First-principles data

Calculations on the reaction HfI4 → HfI3* + I* at a full inhibitor layer of acetylacetone (enol) (bound by Hacac → C5H7O2* + ½ H2; 2.5 per nm²), less one molecule per cell, on clean Ru(0001) surface (surface cell area 1.57 nm²) with rev-vdW-DF2//r²SCAN+rVV10 (remark: not checked against measurements; from a constrained structure, not a true saddle; the inhibitors move aside, over an unknown barrier) yield a transition-state energy (relative to the separated reactants) of -3.43 eV and a shift of the transition-state energy by the inhibitor (inhibited less uninhibited surface, each at its best site) of 1.51 eV.
With r²SCAN+rVV10, we obtain for the reaction [C2H3O2]* + HfCp2Cl2 → Cl* + [C2H3O2]Hf(C5H5)2Cl* (HfCp2Cl2 = dichlorobis(cyclopentadienyl)hafnium) at a full inhibitor layer of acetic acid (bound by AcOH → C2H3O2* + ½ H2; 6.7 per nm²), less one molecule per cell, on clean Cu(111) surface (surface cell area 1.48 nm²) (remark: not checked against measurements) a transition-state energy (relative to the separated reactants) of 0.46 eV, an activation barrier (from the adsorbed state) of 1.14 eV and a reaction energy (from the separated reactants to the adsorbed products) of -1.14 eV.
With r²SCAN+rVV10, we obtain for the reaction [C4H7O2]* + Ru(tmm)(CO)3 → [C4H7O2]Ru(tmm)(CO)2* + CO (Ru(tmm)(CO)3 = tricarbonyl(trimethylenemethane)ruthenium) at a full inhibitor layer of butanoic acid (bound by nPrCOOH + NH2* → C4H7O2* + NH3; 4.3 per nm²) on a-Si3N4 with 4.3 NH2/nm² and 4.3 NH/nm² (surface cell area 1.16 nm²) (remark: not checked against measurements; its edge-sharing tetrahedra may be unusually reactive; one patch of a glass that a learned potential made; the slab has a lower form) a transition-state energy (relative to the separated reactants) of 1.72 eV, an activation barrier (from the adsorbed state) of 2.28 eV, a reaction energy (from the separated reactants to the adsorbed products) of 1.65 eV and a reaction energy (from the separated reactants to the separated products) of 1.48 eV.
With optB88-vdW//r²SCAN+rVV10, we obtain for the reaction [S]* + Mo(CO)6 → [S]Mo(CO)5* + CO at a full inhibitor layer of benzenethiol (bound by PhSH → C6H5* + S* + ½ H2; 2.0 per nm²) on clean Mo(110) surface (surface cell area 1.54 nm²) (remark: not checked against measurements; an unconfirmed saddle) a transition-state energy (relative to the separated reactants) of 0.08 eV and an activation barrier (from the adsorbed state) of 0.66 eV.
Calculations on the reaction [C6H13S]* + Ru(tmm)(CO)3 → [C6H13S]Ru(tmm)(CO)2* + CO (Ru(tmm)(CO)3 = tricarbonyl(trimethylenemethane)ruthenium) at a full inhibitor layer of hexanethiol (bound by HexSH → C6H13S* + ½ H2; 5.6 per nm²), less one molecule per cell, on clean (100)-oriented TiN surface (surface cell area 1.78 nm²) with rev-vdW-DF2//r²SCAN+rVV10 (remark: not checked against measurements; a higher saddle may lie on the way; an unconfirmed saddle; other bonds change too) yield a transition-state energy (relative to the separated reactants) of 2.79 eV.
Calculations on the reaction AlMe2(OiPr) → AlMe(OiPr)* + Me* (AlMe2(OiPr) = isopropoxodimethylaluminium) on a-HfO2 (6.7 OH/nm²) (surface cell area 1.19 nm²) with HSE06-D3(BJ)//r²SCAN+rVV10 (remark: r2SCAN+rVV10 missed its lab check on barriers; one patch of a glass that a learned potential made) yield a transition-state energy (relative to the separated reactants) of -1.98 eV.
With rev-vdW-DF2//r²SCAN+rVV10, we obtain for the reaction [C4H10O2Si]H* + RuO4 → [C4H10O2Si]ORuO2(OH)* at a full inhibitor layer of butyltrihydroxysilane (bound by Si(nBu)(OH)3 + H* → SiC4H11O2* + H2O; 2.8 per nm²), less one molecule per cell, on amorphous SiO2 with 4.1 OH per nm² (1.45 nm² cell) (remark: not checked against measurements; an unconfirmed saddle; one patch of a glass that a learned potential made; the slab has a lower form) a transition-state energy (relative to the separated reactants) of 0.60 eV and an activation barrier (from the adsorbed state) of 1.12 eV.
With r²SCAN+rVV10, we obtain for the reaction O-H* + Ru(tmm)(CO)3 → O-Ru(CO)3(tmm·H)* (Ru(tmm)(CO)3 = tricarbonyl(trimethylenemethane)ruthenium) at a full inhibitor layer of (dimethylamino)trimethylsilane (bound by SiMe3(NMe2) + H* → SiC3H9* + C2H7N; 2.7 per nm²), less one molecule per cell, on amorphous Al2O3 with 7.2 OH per nm² (1.11 nm² cell) (remark: not checked against measurements; one patch of a glass that a learned potential made; the slab has a lower form) a transition-state energy (relative to the separated reactants) of 0.53 eV, an activation barrier (from the adsorbed state) of 1.27 eV, a shift of the transition-state energy by the inhibitor (inhibited less uninhibited surface, each at its best site) of 0.06 eV and a reaction energy (from the separated reactants to the adsorbed products) of -0.51 eV.